DFT results

AgAlTe2 (space group P3m1, No. 156) was studied in BLYP, where its average DOS within approximately ±0.2 eV of the Fermi level equals 0.187 states/eV per atom and its avg. Fermi velocity v_F equals 2.575 10⁵ m/s.
Within PBE, C54 TiSi2 (+0.75% uniaxial strain along [010]) is found to have an average DOS within approximately ±0.2 eV of the Fermi level of 0.363 states/eV per atom.
Pt2Ni2GeSi3 (space group Pm, No. 6) (-0.8% biaxial strain in the (100) plane) was studied in PBEsol, where its average DOS within approximately ±0.2 eV of the Fermi level equals 0.330 states/eV per atom and its average in-plane stress (tensile positive) equals -2.230 GPa.
Within AM05, hcp Re (space group P6_3/mmc, No. 194) is found to have an average DOS within approximately ±0.2 eV of the Fermi level of 0.838 states/eV per atom and an avg. Fermi velocity v_F of 5.575 10⁵ m/s.
MoGa4 (space group Immm, No. 71) (on the lattice of CrGa4) was studied in PBEsol, where its average DOS within approximately ±0.2 eV of the Fermi level equals 0.567 states/eV per atom, its spin polarisation in the vicinity of the Fermi level equals -1.90 % and its largest atomic spin magnetic moment equals 0.427 μB.
Within r2SCAN, Zr2Nb3C2N3 (space group R3m) (-1% biaxial strain in the (11-20) plane) is found to have an average DOS within approximately ±0.2 eV of the Fermi level of 0.322 states/eV per atom, an E_strained − E_unstrained of 4.309 meV per atom and an average in-plane stress (tensile positive) of -5.927 GPa.
RbCu4S3 (space group P4/mmm, No. 123) (+5.4% shear strain between [110] and [001]) was studied in LDA, where its average DOS within approximately ±0.2 eV of the Fermi level equals 0.504 states/eV per atom.
Within LDA, VWSe4 (space group P-6m2, No. 187) is found to have an average DOS within approximately ±0.2 eV of the Fermi level of 0.461 states/eV per atom, a spin polarisation in the vicinity of the Fermi level of -14.35 % and a largest atomic spin magnetic moment of 0.523 μB.
Ta3Nb2C5 (space group Cm) (+1.5% uniaxial strain along [001], other dimensions held) was studied in PBEsol, where its average DOS within approximately ±0.2 eV of the Fermi level equals 0.826 states/eV per atom, its E_strained − E_unstrained equals 3.403 meV per atom and its axial stress under uniaxial loading (tensile positive) equals 6.335 GPa.
Within MS2, W2MoV3Si3 (space group I4mm, No. 107) is found to have an average DOS within approximately ±0.2 eV of the Fermi level of 0.579 states/eV per atom.
Within PBEsol, BiGaN2 (space group P4/mmm, No. 123) is found to have an average DOS within approximately ±0.2 eV of the Fermi level of 0.267 states/eV per atom and an avg. Fermi velocity v_F of 7.660 10⁵ m/s.
Within PBE+D3, Au3AgIn (space group P3m1) (+1% biaxial strain in the (0001) plane) is found to have an average DOS within approximately ±0.2 eV of the Fermi level of 0.327 states/eV per atom, an E_strained − E_unstrained of 1.524 meV per atom and an average in-plane stress (tensile positive) of 1.248 GPa.
Within LAK, NiB (space group P63/mmc) is found to have an average DOS within approximately ±0.2 eV of the Fermi level of 0.486 states/eV per atom and an avg. Fermi velocity v_F of 4.256 10⁵ m/s.
Ni3Cu2Al5 (space group P4/mmm, No. 123) (+1.5% uniaxial strain along [110]) was studied in PBE (remark: doubtful: the k-mesh, or the interpolation on it, may be too coarse), where its average DOS within approximately ±0.2 eV of the Fermi level equals 0.273 states/eV per atom.
A 2D sheet of Re2VS4Se2 (+4% biaxial strain in its plane) was studied in PBEsol, where its average DOS within approximately ±0.2 eV of the Fermi level equals 0.316 states/eV per atom, its E_strained − E_unstrained equals 36.01 meV per atom and its mean normal membrane stress (tension positive) equals 4.885 N/m.
Within PBE, LaIn2Sn (space group P4/mmm, No. 123) (+1.5% biaxial strain in the (110) plane, other dimensions held) (remark: doubtful: the k-mesh, or the interpolation on it, may be too coarse) is found to have an average DOS within approximately ±0.2 eV of the Fermi level of 0.648 states/eV per atom and an avg. Fermi velocity v_F of 4.735 10⁵ m/s.
YAgAs2 (space group P4/nmm, No. 129) was studied in PBE, where its average DOS within approximately ±0.2 eV of the Fermi level equals 0.286 states/eV per atom.
Ti2ZrMoC4 (space group C2/m, No. 12) (-1% biaxial strain in the (001) plane) was studied in PBE, where its average DOS within approximately ±0.2 eV of the Fermi level equals 0.343 states/eV per atom, its E_strained − E_unstrained equals 4.202 meV per atom and its average in-plane stress (tensile positive) equals -6.013 GPa.
Within SCAN, MgIn3 (space group Pm-3m, No. 221) is found to have an average DOS within approximately ±0.2 eV of the Fermi level of 0.335 states/eV per atom and an avg. Fermi velocity v_F of 13.90 10⁵ m/s.
NbMoAs2 (space group Pmm2) (+3% biaxial strain in the (010) plane) was studied in LDA, where its average DOS within approximately ±0.2 eV of the Fermi level equals 0.463 states/eV per atom and its avg. Fermi velocity v_F equals 3.400 10⁵ m/s.
Within AM05, NbSiCSn (space group P3m1, No. 156) is found to have an average DOS within approximately ±0.2 eV of the Fermi level of 0.839 states/eV per atom.
Within PBE, CuPt2FeO4 (space group C2/m) is found to have an average DOS within approximately ±0.2 eV of the Fermi level of 0.644 states/eV per atom, a spin polarisation in the vicinity of the Fermi level of -18.22 % and a largest atomic spin magnetic moment of 1.378 μB.
Within PBE, MoCoSi (space group F-43m, No. 216) (-1% biaxial strain in the (001) plane) is found to have an average DOS within approximately ±0.2 eV of the Fermi level of 1.223 states/eV per atom, an avg. Fermi velocity v_F of 1.962 10⁵ m/s, a spin polarisation in the vicinity of the Fermi level of 46.62 % and a largest atomic spin magnetic moment of 0.474 μB.
HfTiNb2N4 (space group P2/m, No. 10) (-1.5% biaxial strain in the (001) plane) was studied in r2SCAN, where its average DOS within approximately ±0.2 eV of the Fermi level equals 0.390 states/eV per atom, its E_strained − E_unstrained equals 7.501 meV per atom and its average in-plane stress (tensile positive) equals -7.503 GPa.
Within r2SCAN, Ir3Pt (space group Pm-3m, No. 221) is found to have an average DOS within approximately ±0.2 eV of the Fermi level of 1.209 states/eV per atom, a modulus of rigidity (Hill average) of 184.0 GPa, a Young's modulus (Voigt–Reuss–Hill average) of 469.8 GPa, an elastic constant C11 of 546.3 GPa, an elastic constant C12 of 252.2 GPa and an elastic constant C44 of 213.8 GPa.
A 2D sheet of NbWTe4 (+3% uniaxial strain along a shortest lattice vector, other dimensions held) was studied in revPBE (remark: doubtful: the average over energy may be far from the value at the Fermi level itself, and can even change the other way), where its average DOS within approximately ±0.2 eV of the Fermi level equals 0.663 states/eV per atom.
Within PBE, HfCoNi2Si4 (space group Pm, No. 6) (+1.6% uniaxial strain along [100]) is found to have an average DOS within approximately ±0.2 eV of the Fermi level of 0.523 states/eV per atom, an E_strained − E_unstrained of 1.420 meV per atom and an axial stress under uniaxial loading (tensile positive) of 2.075 GPa.
MoRuN (space group I-4m2, No. 119) (at 8 GPa) was studied in r2SCAN, where its average DOS within approximately ±0.2 eV of the Fermi level equals 0.775 states/eV per atom.
anti-CdI2-type Ta2C (-2% biaxial strain in the (0001) plane) was studied in PBE, where its average DOS within approximately ±0.2 eV of the Fermi level equals 0.224 states/eV per atom, its avg. Fermi velocity v_F equals 4.275 10⁵ m/s, its E_strained − E_unstrained equals 20.56 meV per atom and its average in-plane stress (tensile positive) equals -11.93 GPa.
Within WC, HfNbN2 (space group C2/m, No. 12) (on the lattice of HfZrN2) is found to have an average DOS within approximately ±0.2 eV of the Fermi level of 0.228 states/eV per atom.
Within LDA, ZrN (space group P6_3/mmc, No. 194) (+0.5% uniaxial strain along [0001]) is found to have an average DOS within approximately ±0.2 eV of the Fermi level of 0.269 states/eV per atom.
Within PBE, Sr2RuSnO6 (space group I4/m, No. 87) (at 10 GPa) is found to have an average DOS within approximately ±0.2 eV of the Fermi level of 0.485 states/eV per atom, a spin polarisation in the vicinity of the Fermi level of -99.81 % and a largest atomic spin magnetic moment of 1.306 μB.